First-principles data

r2SCAN meta-GGA run on ZnSnSb2 (space group I-42d), +3.6% biaxial strain in the (001) plane, other dimensions held (remark: without LO-TO splitting) finished: top zone-centre optical mode = 176 cm^-1
DFT (PBEsol) run on Br3 Cl1 K1 Pd1 Rb1 (space group Pm, no. 6) finished: K0 = 12 GPa
r2SCAN meta-GGA run on Cr1 Rh2 Sn1 (space group I4/mmm, no. 139), +2% axial strain along [110] at fixed cross-section finished: ⟨dNN⟩ = 2.743 Å, minimum first-shell distance around Rh = 2.743 Å, maximum first-shell Rh–neighbour separation r_max = 2.962 Å
HSE06 hybrid DFT run on Pd7 Ti1 (space group I4/mmm, no. 139), (100) plane strained biaxially by -1.2% finished: average volume per atom = 14.7 Å³/atom
r2SCAN meta-GGA run on Cu2 O4 Si1 Zn1 (space group I-4, no. 82) finished: DOS near EF (about ±0.2 eV) = 0.524 states/eV per atom
OFR2 run on Ge1 Ru2 (space group P-62m, no. 189) finished: average volume per atom = 14.2 Å³/atom
MVS run on Ge4 Pb1 Si3 (space group R3m, no. 160) finished: calculated band gap = 0.00 eV
r2SCAN meta-GGA run on Cu1 Ga1 Mg4 (space group I422, no. 97) finished: average volume per atom = 18.9 Å³/atom
DFT (PBEsol) run on Ag1 Al1 S1 Se3 Zn2 (space group Cm, no. 8) (remark: doubtful) finished: mean clamped-ion dielectric constant = 7.176, zero-frequency electronic refractive index (directional average) = 2.679
r2SCAN meta-GGA run on Cu2Ga2SO3 (space group Cm) finished: mean radius of the first coordination shell around the gallium site = 2.026 Å
N12 run on Ca3V2O8 (space group C2/m) finished: E_form = -2.75 eV/atom; vs measured: Ca3V2O8 (R3c): formation enthalpy = -3782.5 kJ/mol (298 K)
AM05 run on Nb2C (diniobium carbide) (space group P-3m1, no. 164), (10-10) plane strained biaxially by +0.8% finished: DOS near EF (about ±0.2 eV) = 0.425 states/eV per atom, average Fermi velocity = 3.683 10⁵ m/s, total energy per atom referenced to zero strain = 0.379 meV per atom, average in-plane stress (tensile positive) = 2.068 GPa